Crystal	System	Functional	Remark	Parent-crystal ΔE vs. bulk monoclinic (P21/c) [meV per cation]
slab model of the tetragonal ZrO<sub>2</sub> (001) surface (P42/nmc, free-standing, 8 cation layers)	indexed on a 3.6 × 3.6 × 5.2 Å cell, in-plane lattice relaxed, with areas as cut, bare	LDA on r2SCAN+rVV10 geometries	not checked against measurements	54.7
a free-standing (101) film of 4 cation layers cut from polar orthorhombic (Pca21) HfO2	polar axis c, 1×2 cell, with 1 × (O²⁻ added on the positive face and O²⁻ taken off on the negative face) per 73 Å² cell	PBEsol on r2SCAN+rVV10 geometries	not checked against measurements	60.0
slab model of the tetragonal Hf<sub>0.5</sub>Zr<sub>0.5</sub>O<sub>2</sub> (101) surface (P42/nmc, free-standing, 3 cation layers)	indexed on a 3.6 × 3.6 × 5.2 Å cell, Hf and Zr in alternate planes, with 4 × (O replaced by 2 F) on each face per 45 Å² cell	HSE06 on r2SCAN+rVV10 geometries	not checked against measurements	124.8